Simulation summary

With r2SCAN+U shifted to the HSE06 gap, we obtain for NiCeRbF₆ (space group P3̄1c) an onset of direct absorption at 1 per μm of 5.82 eV, a computed onset above band gap of 1.53 eV, an onset of direct absorption at 10 per μm of 6.57 eV, a direct absorption at 589 nm of 0.00 per μm and an efficiency of an ideal solar cell 0.5 μm thick by direct absorption of 0.0 %.
With r2SCAN shifted to the HSE06 gap, we obtain for BaTeO4 (space group P21/c) an onset of direct absorption at 1 per μm of 4.91 eV, a computed onset above band gap of 0.68 eV, an onset of direct absorption at 10 per μm of 5.43 eV, a direct absorption at 589 nm of 0.00 per μm and an efficiency of an ideal solar cell 0.5 μm thick by direct absorption of 0.0 %.
With r2SCAN+rVV10 shifted to the HSE06 gap, we obtain for CsAtCl₂ (space group R3̄m) an onset of direct absorption at 1 per μm of 3.39 eV, a computed onset above band gap of 0.38 eV, an onset of direct absorption at 10 per μm of 5.29 eV, a direct absorption at 589 nm of 0.00 per μm and an efficiency of an ideal solar cell 0.5 μm thick by direct absorption of 1.5 %.
Calculations on RhPrSr₃O₆ (space group R3̄c) with r2SCAN shifted to the HSE06 gap (remark: 4f levels left out) yield an onset of direct absorption at 1 per μm of 3.92 eV, a computed onset above band gap of 0.12 eV, an onset of direct absorption at 10 per μm of 4.19 eV, a direct absorption at 589 nm of 0.00 per μm and an efficiency of an ideal solar cell 0.5 μm thick by direct absorption of 0.1 %.
Calculations on Sr₃Ca₂P₃O₁₂F (space group P1) with r2SCAN shifted to the HSE06 gap yield an onset of direct absorption at 1 per μm of 8.14 eV, a computed onset above band gap of 0.88 eV, an onset of direct absorption at 10 per μm of 8.52 eV, a direct absorption at 589 nm of 0.00 per μm and an efficiency of an ideal solar cell 0.5 μm thick by direct absorption of 0.0 %.
Calculations on NaNiIO6 (space group P312) with r2SCAN shifted to the HSE06 gap yield an onset of direct absorption at 1 per μm of 3.38 eV, a computed onset above band gap of 0.18 eV, an onset of direct absorption at 10 per μm of 3.46 eV, a direct absorption at 589 nm of 0.00 per μm and an efficiency of an ideal solar cell 0.5 μm thick by direct absorption of 1.7 %.
With r2SCAN+rVV10 shifted to the HSE06 gap, we obtain for CdTmTlCl₆ (space group P3̄1c) (remark: 4f levels left out) an onset of direct absorption at 1 per μm of 4.99 eV, a computed onset above band gap of 0.27 eV, an onset of direct absorption at 10 per μm of 5.82 eV, a direct absorption at 589 nm of 0.00 per μm and an efficiency of an ideal solar cell 0.5 μm thick by direct absorption of 0.0 %.
Calculations on K₂RuN₃O₅Cl₃ (space group P2₁/m) with r2SCAN shifted to the HSE06 gap yield an onset of direct absorption at 1 per μm of 3.64 eV, a computed onset above band gap of 0.12 eV, an onset of direct absorption at 10 per μm of 4.05 eV, a direct absorption at 589 nm of 0.00 per μm and an efficiency of an ideal solar cell 0.5 μm thick by direct absorption of 0.6 %.
Calculations on Cr₂ScNa₃O₆ (space group C2/m) with r2SCAN+U shifted to the HSE06 gap yield an onset of direct absorption at 1 per μm of 5.25 eV, a computed onset above band gap of 0.12 eV, an onset of direct absorption at 10 per μm of 5.35 eV, a direct absorption at 589 nm of 0.00 per μm and an efficiency of an ideal solar cell 0.5 μm thick by direct absorption of 0.0 %.
With r2SCAN+rVV10 shifted to the HSE06 gap, we obtain for Tl₅Br₄Cl (space group Immm) an onset of direct absorption at 1 per μm of 2.79 eV, a computed onset above band gap of 0.04 eV, an onset of direct absorption at 10 per μm of 3.79 eV, a direct absorption at 589 nm of 0.00 per μm and an efficiency of an ideal solar cell 0.5 μm thick by direct absorption of 7.0 %.
With r2SCAN+rVV10 shifted to the HSE06 gap, we obtain for C₁₅H₁₆ClN₃O₄ (space group P1̄) an onset of direct absorption at 1 per μm of 3.59 eV, a computed onset above band gap of 0.02 eV, an onset of direct absorption at 10 per μm of 3.74 eV, a direct absorption at 589 nm of 0.00 per μm and an efficiency of an ideal solar cell 0.5 μm thick by direct absorption of 0.9 %.
With r2SCAN+U shifted to the HSE06 gap, we obtain for orthorhombic AlFeO₃ an onset of direct absorption at 1 per μm of 3.95 eV, a computed onset above band gap of 0.31 eV, an onset of direct absorption at 10 per μm of 4.10 eV, a direct absorption at 589 nm of 0.00 per μm and an efficiency of an ideal solar cell 0.5 μm thick by direct absorption of 0.1 %.